DFT results

amorphous SiO2 with 4.1 F per nm², etch step (*O)3SiF + CHF3(g) → (*O)2SiF2 + *OCHF2 (CHF3 breaking the Si-O back bond), at the Si that starts bonded to F at 1.56, O at 1.61, O at 1.62 and O at 1.64 Å, whose 1.64 Å bond breaks, 1.45 nm² cell by r2SCAN+rVV10 (remark: one patch of a glass that a learned potential made; one site of one small amorphous model; the surface is metastable, as it has a lower form) → zero-point correction to the activation barrier (from the adsorbed state) -0.05 eV, zero-point correction to the transition-state energy (relative to the separated reactants) -0.03 eV, zero-point correction to the adsorption energy before reaction 0.02 eV, zero-point correction to the reaction energy (from the separated reactants to the product) 0.02 eV
hydrogen-covered germanium (111) surface, reaction Si2Cl6(g) + H* → SiCl3* + SiHCl3(g) (exchange with a surface group; the two bonds swap partners) at a surface Ge atom, 1.25 nm² surface cell by r2SCAN+rVV10 → zero-point correction to the activation barrier (from the adsorbed state) 0.00 eV, zero-point correction to the transition-state energy (relative to the separated reactants) 0.00 eV, zero-point correction to the adsorption energy before reaction 0.01 eV, zero-point correction to the reaction energy (from the separated reactants to the separated products) 0.03 eV
Si(111) surface with each topmost Si atom bonded to one H atom, etch step (*Si)GeH2(OH) + H(g) → *Si• + GeH3(OH)(g) (H• breaking the last Ge-Si back bond, from the Ge side), 1.15 nm² surface cell by r2SCAN+rVV10 → zero-point correction to the activation barrier (from the adsorbed state) 0.01 eV, zero-point correction to the transition-state energy (relative to the separated reactants) 0.04 eV, zero-point correction to the adsorption energy before reaction 0.03 eV, zero-point correction to the reaction energy (from the separated reactants to the separated products) 0.17 eV